First-principles data

| Crystal | Symmetry | Theory | Remark | net spin moment [Bohr magnetons per atom] |
|---|---|---|---|---|
| Tb₅ZnTe₄ | C2/m, no. 12 | r²SCAN+rVV10 | 4f moments left out | 0.00 |
| Ba₃Ge₆O₉N₄ | P3, no. 143 | r²SCAN | - | 0.00 |
| LaYPd₄ | F4̄3m, no. 216 | r²SCAN | - | 0.00 |
| HfBi | Cmcm, no. 63 | r²SCAN | - | 0.00 |
| KBa₃Bi₄O₁₂ | Pmm2, no. 25 | r²SCAN | - | 0.00 |
| Mg₂CoZn₃ | R3̄m, no. 166 | r²SCAN | - | 0.00 |
| Cs₂TiO₃ | Cmcm, no. 63 | r²SCAN+rVV10 | - | 0.00 |
| Bi2SnS4 | R-3m | rev-vdW-DF2 | - | 0.00 |
| Ga₄SnSb₂Te | I4̄2m, no. 121 | r²SCAN+rVV10 | - | 0.00 |
| Sc₆Ni₂Pd | Immm, no. 71 | r²SCAN | - | 0.00 |
| TbMn₆Ge₆ | P6/mmm, no. 191 | r²SCAN | 4f moments left out | 0.00 |
| Tb₃Ag₃Ga₈ | Immm, no. 71 | r²SCAN | 4f moments left out | 0.00 |
| La₂Al₄O₉ | Pbam, no. 55 | r²SCAN | - | 0.00 |
| ThS | Fm3̄m, no. 225 | r²SCAN | - | 0.00 |
| Tb₅GeTe₄ | C2/m, no. 12 | r²SCAN+rVV10 | 4f moments left out | 0.00 |
| Mn₆Fe₇ | R3̄m, no. 166 | r²SCAN | - | 0.00 |